Computed values

A Sn-for-Si substitution neighboring a S-for-O substitution in alpha-quartz SiO$_{2}$ (space group P3$_{2}$21) (net spin 0 μB at charge 0 and 1 μB at charge -1) was studied in DD-r2SCAN (remark: one vibration describes it poorly; other motions may carry the capture; such barriers missed their lab check, and real ones can be far lower), where its E$_{b}$ (Marcus), electron capture, q = 0 equals 0.05 eV. Within r2SCAN, interstitial-type H defect near the interface of an orthorhombic HfO$_{2}$(100) layer on non-crystalline SiO$_{2}$ (0.9 Å into the amorphous SiO2 from interface 1, bonded to 1 O at charge +1, bonded to 1 Si at charge -1) (remark: one site in one model; a metastable level in HSE06; the H stays a proton, with its electrons on the stack's own atoms; the same calculation in HSE06 missed its lab check) is found to have a CTL (0/-1) relative to the o-HfO$_{2}$ VBM of 1.33 eV. hydrogen transfer from adsorbed Si$_{2}$H$_{6}$ to the Si-terminated TiSi(210) surface (b < c < a setting) to form adsorbed SiH$_{3}$SiH$_{2}$ was studied in optB88-vdW//rev-vdW-DF2 (remark: the same calculation in rev-vdW-DF2 missed its lab check; the barrier may be far too high, as the path may not begin at the reactant's lowest pose; no saddle, as the path falls straight to the products), where its peak energy of the proposed reaction pathway with respect to the gaseous reactant equals -1.36 eV. A Cl atom (in ClMoO2; bonded to Mo, and to Cu of the surface) of the adsorbed product of the step MoO2Cl2 → MoO2Cl* + Cl* on clean Cu(110) (coverage 0.93 per nm²) was studied in r2SCAN ΔSCF on r2SCAN+rVV10 geometries (remark: not checked against measurements; not fully relaxed in its magnetic state; the product may have lower forms), where its ΔBE(Cl 2p3/2) vs. Cl bonded to Mo in MoO$_{2}$Cl$_{2}$(g) (adsorbate-free surface work function Φ added) equals -3.12 eV, its Cl 2p3/2 BE shift, initial-state part (adsorbate-free surface WF added, reference: Cl bonded to Mo in gas-phase MoO$_{2}$Cl$_{2}$) equals -0.36 eV and its Cl 2p3/2 BE shift due to final-state effects, referenced to Cl bound to Mo in MoO$_{2}$Cl$_{2}$ vapor (WF of the adsorbate-free surface added to the BE) equals -2.76 eV. A C atom (bonded to 3 H and N; C-N 1.51 Å) of intact adsorbed SiMe3(NMe2) on AlN(0001), with three F for every four top Al atoms (coverage 1.00 per nm²) was studied in PBEsol ΔSCF on r2SCAN+rVV10 geometries (remark: not checked against measurements; the slab has an unscreened polarization field; a bond of the surface opens), where its ΔBE(C 1s) vs. C bonded to 3 H and 1 N in Me3SiNMe2(g) equals 0.37 eV. a free-standing (001) film of 6 cation layers cut from monoclinic (P21/c) Hf0.5Zr0.5O2 (Hf and Zr in alternate planes, 2×1 cell, bare, doped with 1 Sr for Hf and 1 O vacancy per 53 Å² cell, dopants in the second cation layer at the face with the lower vacuum level before doping) was studied in r2SCAN on r2SCAN+rVV10 geometries (remark: the same calculation in r2SCAN+rVV10 missed its lab check; includes a lasting rearrangement of the host), where its ΔE$_{seg}$ from the slab center, negative if favorable equals -0.741 eV per Sr. A Ta-for-Ti substitution in rutile TiO$_{2}$ (space group P4$_{2}$/mnm) (charge 0, spin 1/2, about C2v symmetry, nucleus: O with 3 Ti at 1.86 to 2.03 Å, 2.03 Å from the atom with the most spin, mean of 2 alike, the lower in isotropic coupling's size of 2 such) was studied in DD-PBE0 on HSE06 geometries (remark: the defect's images may have set the spin's place), where its ¹⁷O Fermi contact term equals 5.33 MHz, its axial component of the ¹⁷O hyperfine tensor, (A∥ − A$_{iso}$)/2 equals -2.42 MHz and its Voronoi atomic spin population ρ equals 0.012 electrons. Within r2SCAN+rVV10, layered hexagonal (held flat) AlN with Be on 12.5% of the cation sites and Sn on 12.5% of the cation sites (stress-free, one quasi-random Al36Be6Sn6N48 cell) (remark: not checked against measurements) is found to have a unit-cell dimension a of 3.282 Å and a c-axis lattice parameter of 4.346 Å. Within HSE06 on r2SCAN geometries, an O atom (bonded to 4 In; 3.09 Å from the defect) at an O vacancy holding two H (charge +2; as one H on metal and a hydroxyl; the missing O was bonded to 2 In and 2 Zn; nearest metals In at 1.9 Å, Zn at 2.1 Å, Zn at 2.2 Å, In at 2.6 Å and Zn at 3.7 Å) in a-InGaZnO (In:Ga:Zn = 5:1:3) (remark: such values missed their lab check; a learned potential made the glass) is found to have an electric quadrupole coupling constant C_Q of the O-17 nucleus of 2.22 MHz. Within DD-PBE0 on HSE06 geometries, a Zr-for-Hf substitution neighboring a Sc-for-Hf substitution in monoclinic HfO$_{2}$ (space group P2$_{1}$/c) (charge +1, spin 1, about C1 symmetry, nucleus: Zr with 7 O at 2.04 to 2.28 Å, part of the defect, 4.53 Å from the atom with the most spin) (remark: the isotropic part lacks core polarization) is found to have an anisotropic component (A∥ − A$_{iso}$)/2 of the ⁹¹Zr hyperfine tensor of -0.09 MHz. Within ωB97M-V/C-PCM//B3LYP-D4, the aqueous cleavage of the Si-Ge bond of Si(GeH3)(OH)2-GeH3 (a cluster model of SiGe) by OH⁻ (6 further explicit waters, etchant at 1 mol/L, associative path) (remark: this method missed its lab check) is found to have a G$_{rel}$ of the reactant complex (RC) at 25 °C, with the infinitely separated reactants set to zero of -27.8 kJ/mol, a free energy of TS1 (Si–O formation with H transfer) relative to the isolated reactants at 25 °C of 32.8 kJ/mol, a G$_{rel}$ of the 1st intermediate (adduct, T = 25 °C, referenced to separated reactants) of -8.7 kJ/mol, a ΔG of TS2 vs. separated reactants (Si–Ge cleavage, 25 °C) of -3.8 kJ/mol, a ΔG of the second intermediate vs. separated reactants (bond broken, new group bound to the center, 25 °C) of -48.5 kJ/mol and a ΔG(separated reactants → H-transfer TS3) at 25 °C of -39.3 kJ/mol. A La-for-Zr substitution neighboring a F-for-O substitution in ZrSiO$_{4}$ (space group I4$_{1}$/amd) (charge +1, spin 1/2, about C1 symmetry, nucleus: O with 1 Si at 1.60 Å, 1 Zr at 2.14 Å and 1 La at 2.45 Å, 2.43 Å from the atom with the most spin) was studied in DD-PBE0 on HSE06 geometries (remark: the defect's images may have set the spin's place), where its ¹⁷O Fermi contact term equals -4.84 MHz, its axial component of the ¹⁷O hyperfine tensor, (A∥ − A$_{iso}$)/2 equals -14.1 MHz, its ¹⁷O quadrupole coupling constant equals 3.40 MHz and its Voronoi atomic spin population ρ equals 0.077 electrons. the reaction Ru(C6H6)(chd)* → Ru(cyclo[CCHCHCHCHCH])(chd)* + H* on Ru(10-15) precovered with 11.8 H per nm² (1.69 nm² cell, chd: 1,3-cyclohexadiene) was studied in optB88-vdW//rev-vdW-DF2 (remark: the same calculation in rev-vdW-DF2 missed its lab check on clean surfaces' barriers), where its apparent activation barrier, referenced to the gas-phase reactant equals -1.50 eV and its transition-state energy relative to that on the clean surface, both referenced to the gas phase equals 2.01 eV. Within DD-PBE0 on HSE06 geometries, interstitial Cu neighboring a Ga-for-Al substitution in corundum (Al$_{2}$O$_{3}$) (charge +2, spin 1/2, about C1 symmetry, nucleus: O with 4 Al at 1.89 to 2.07 Å and 1 Cu at 2.04 Å, 2.04 Å from the atom with the most spin) is found to have a ¹⁷O Fermi contact term of -4.28 MHz, an axial component of the ¹⁷O hyperfine tensor, (A∥ − A$_{iso}$)/2 of -3.54 MHz, a ¹⁷O quadrupole coupling constant of 2.22 MHz and a Voronoi atomic spin population ρ of 0.011 electrons. a Si adatom on Rh(100) was studied in transition-state theory on RPBE with r2SCAN+rVV10's prefactor (remark: the same calculation in r2SCAN+rVV10 missed its lab check on barriers; the prefactor is assumed, and may be tenfold off), where its exchange rate per path with a surface atom at 25 °C equals 0.12 s⁻¹, its exchange rate per path with a surface atom at 100 °C equals 72 s⁻¹, its exchange rate per path with a surface atom at 250 °C equals 110000 s⁻¹ and its exchange rate per path with a surface atom at 400 °C equals 6.2e+06 s⁻¹. Within r2SCAN, interstitial Fe in Al7BN8 (space group Cm) (an ordered alloy) (remark: this charge state isn't settled) is found to have a minimum Fe–B interatomic distance in charge state -1 of 1.67 Å. An Ag-for-Ge substitution in ordered GeSe$_{0.75}$S$_{0.25}$ (space group P$\bar{1}$) (an ordered alloy, on the 2i site with 1 S + 2 Se neighbours at a mean 2.53 Å) was studied in DD-RSH-CAM (remark: a further charge may be stable; this method missed its lab check), where its highest stable charge q equals 0.00 e and its lowest value of q among the stable charge states equals -1 e. The band of the rock of NH2 bonded to Si (the lower in wavenumber of 2 such; one mode per cell) at the reacting site after the step N-H* + HfI4 → N-HfI3* + HI on β-Si$_{3}$N$_{4}$(0001) with 6.0 NH$_{2}$/nm² and 6.0 NH/nm² (1.5 nm² cell) was studied in r2SCAN+rVV10 (remark: not checked against measurements; the product may have lower forms), where its IR intensity per cell with the field normal to the surface equals 2.2 km/mol. Within r2SCAN, Mn substituting for W at the coincidence interface of tetragonal WSi2(110) with Si-terminated 3C-SiC(111) (one solute atom per 0.71 nm², matched at 4:9 surface cells, rotated by 0.2°, SiC strained by -1.7% and -2.5%) (remark: this method missed its lab check; an idealized interface, with no sites tried inside the SiC) is found to have a Rice-Wang embrittlement energy per solute atom, signed negative for embrittlers and positive for cohesion enhancers, solute ending up on the WSi$_{2}$ fracture surface of -0.42 eV and a shift in the work of separation per unit interface area due to segregation, for cleavage leaving the solute on WSi$_{2}$ of -0.09 J/m². The reaction MoO2Cl* → MoO2* + Cl* (further dissociation; following MoO2Cl2 → MoO2Cl* + Cl*; the grafted Mo is bonded to one N and one Ta of the surface) on bare cubic TaN(100), distorted (1.54 nm² cell) was studied in r2SCAN+rVV10 (remark: not checked against measurements; a higher saddle may lie on the way; its electronic state is in doubt; other bonds change too; the forward barrier counts from a state in which a bond has already changed; the ideal slab's distortion is peculiar to this cell; the saddle covers only a later part of the step; the saddle may be that of another motion; the starting surface has a lower form), where its activation barrier relative to the start of the reaction pathway equals 0.02 eV. The reaction Al-O + CH3OH → Al-OCH3 + H-O of one molecule with one Al-O bond in non-crystalline LaAlO$_{3}$ (at one 1.75 Å bond picked as typical, with the attacked Al bonded to 4 O, and the leaving O to 2 Al and 2 La at angles of 85°, 121° and 126° to the bond) was studied in PBE0-D3(BJ) on r2SCAN+rVV10 geometries (remark: a learned potential made the glass), where its computed E$_{g}$ (Γ point, unreacted cell without the molecule) equals 6.00 eV and its computed band gap E$_{g}$ of the simulation cell (Γ point, pre-reactive complex) equals 5.86 eV. Within r2SCAN ΔSCF on r2SCAN+rVV10 geometries, a surface O atom (bonded to H and Zr, and to In of the adsorbate; 0.4 Å above the adsorbate-free surface's top heavy atom) beside intact adsorbed InMe3 on hydroxylated monoclinic ZrO2(-111), with 4.5 bridging OH per nm² (coverage 0.75 per nm²) (remark: its lab check passed, but had no case like this; a bond of the surface opens) is found to have an O 1s core-level binding energy (CLBE, from the surface's pre-adsorption vacuum level, aligned to one measured peak) of 536.09 eV, an O 1s relative binding energy (substrate line set to zero) of 1.43 eV, an initial-state O 1s chemical shift referenced to the substrate signal of 0.44 eV and an O 1s XPS shift due to final-state effects, measured from the substrate's own peak of 0.99 eV. Within PBE0-D3(BJ)/SMD//B3LYP-D4, the Si–H bond of Si(GeH$_{3}$)$_{3}$–H, a SiGe cluster model, cleaved by water with H$_{3}$PO$_{4}$ assisting, in water (3 further explicit waters, etchant at 1 mol/L, direct path with no adduct) (remark: this method missed its lab check; the change with temperature is unreliable) is found to have a lg(k/s⁻¹) per bond from Eyring theory at 80 °C and c(etchant) = 1 mol/L of -9.5 and a lg(k/s⁻¹) per bond from Eyring theory at 160 °C and c(etchant) = 1 mol/L of -7.3. Within HISS, a near-interface Ge dangling bond backed by three Ge, HfO$_{2}$ on Ge(001) (0.7 Å into the Ge from interface 2, the lower (001) face of Ge against HfO2, total charge 0, reaction: Ge-H + HF → Ge-F + H2) (remark: one path at one site in one model; an end point may not be fully relaxed; more than one step, with one saddle converged; HSE06 and r2SCAN have different tops; not checked against measurements) is found to have a relative energy of the transition structure (zero: neutral passivated defect alone + gaseous HF) of 0.48 eV. An O atom (bonded to 1 In, 1 Ga and 2 Zn at 1.88 to 2.32 Å) (the lower in coupling of 2 such) in amorphous In-Ga-Zn oxide (In:Ga:Zn = 1:2:1) (defect-free, quenched sample 5) was studied in LAK on r2SCAN geometries (remark: such values missed their lab check; a learned potential made the glass), where its electric quadrupole coupling constant C_Q of the O-17 nucleus equals -2.58 MHz. grain boundary diffusion of Th along the Σ5 (310)[001] symmetric tilt grain boundary in fcc Ir was studied in PBEsol (remark: the same calculation in r2SCAN missed its lab check), where its Q ∥ [001] (incl. any defect formation) equals 4.27 eV, its Q ∥ [1$\bar{3}$0] (incl. any defect formation) equals 4.16 eV, its minimum activation energy over directions, referenced to bulk diffusion equals 0.78 eV and its minimum Q$_{gb}$ plus segregation energy, relative to lattice diffusion equals -3.12 eV. An O atom (neighbours Zn at 1.94 Å (which has 4 O), Zn at 1.95 Å (5 O), In at 2.08 Å (6 O), In at 2.45 Å (6 O)) in a-InGaZnO (In:Ga:Zn = 3:1:1) (defect-free, quenched sample 6) was studied in r2SCAN ΔSCF (remark: not checked against measurements; a learned potential made the glass), where its ΔBE(O 1s) relative to the O mean in the defect-free film equals -0.35 eV. Within PBEsol ΔSCF on HSE06 geometries, a Zn atom (bonded to 5 O at 1.89 to 2.25 Å; 3.0 Å from the defect's centre; 1.1 Å into the amorphous In3GaZn2O8 from the interface) at an O vacancy with added NH (charge +6; 0.7 Å into the amorphous In3GaZn2O8 from the interface) in a stack of amorphous HfO2 on amorphous In3GaZn2O8 (remark: atoms' shifts narrowly missed their lab check; one small model of the interface; includes a wider rearrangement of the stack; atoms move off their sites; the passivant doesn't stay bonded at the defect; a lower structure may be missing) is found to have a defect-induced shift in the Zn 2p binding energy of the same atom of 1.36 eV, an initial-state Zn 2p binding energy shift relative to the same atom in the defect-free structure of 1.30 eV and a Zn 2p ΔBE, final-state part (with defect minus without, same atom) of 0.06 eV. Within PBE0-D3(BJ) on r2SCAN+rVV10 geometries, the reaction La-O + HBr → La-Br + H-O of one molecule with one La-O bond in non-crystalline La$_{2}$Si$_{2}$O$_{7}$ (at one 2.64 Å bond picked as typical, with the attacked La bonded to 8 O, and the leaving O to 1 Si and 3 La at angles of 94°, 98° and 113° to the bond) (remark: a learned potential made the glass; the molecule falls apart with no barrier; the attacked bond doesn't fully break) is found to have a computed band gap E$_{g}$ of the simulation cell (Γ point, product) of 6.80 eV. A Ga atom (bonded to 4 O; 3.87 Å from the defect) at an O vacancy holding two H (charge +2; as one H on metal and a hydroxyl; the missing O was bonded to 2 Ga and 1 Zn; nearest metals Ga at 1.9 Å, Ga at 2.2 Å, Zn at 2.6 Å, Ga at 3.0 Å and Ga at 3.6 Å) in a-InGaZnO (In:Ga:Zn = 1:4:1) was studied in LAK on r2SCAN geometries (remark: such values missed their lab check; a learned potential made the glass), where its C_Q (e²qQ/h) of ⁷¹Ga equals -18.7 MHz. P on Si's site next to Ti on Si's site in 4H-SiC (space group P63mc) (4H polytype, charge 0, spin 1/2, on the quasi-cubic site of Si and the quasi-cubic site of Si, about C1 symmetry, nucleus: Ti with 4 C at 2.02 to 2.11 Å, part of the defect and with the most spin) was studied in DD-PBE0 on HSE06 geometries (remark: transition-metal guests' couplings missed their lab check; much of the isotropic part may be the PAW potential's error; the orbital term is left out, and may be large), where its ⁴⁷Ti isotropic hyperfine coupling constant equals 24.4 MHz. Within LAK on r2SCAN geometries, an O atom (bonded to 3 Ga; 2.98 Å from the defect) at an O vacancy holding one H (charge -1; as H on metal; the missing O was bonded to 3 Ga; nearest metals Ga at 1.9 Å, Ga at 2.1 Å, Ga at 2.2 Å, Ga at 3.2 Å and Ga at 3.3 Å) in amorphous In-Ga oxide (In:Ga = 1:5) (remark: such values missed their lab check; a learned potential made the glass; metals trap two of the electrons, and in HSE06 such forms are almost never as stable as charge +1) is found to have an electric quadrupole coupling constant C_Q of the O-17 nucleus of 4.03 MHz.